Calculated properties

Q: What does DFT-PBEsol give for the point defect K(Sr) (site 1 of 2) in tetragonal Sr₂CuO₂ClBr (I4mm) (site fraction 1/10)?
A: The energy of substitution is 3.27 eV.

Q: What does SevenNet-l3i5 (machine-learned potential) give for the point defect Si(In) (site 2 of 3) in monoclinic In₃Al₂PSb₄ (Cm) (site fraction 1/9)?
A: The energy of substitution is 0.77 eV.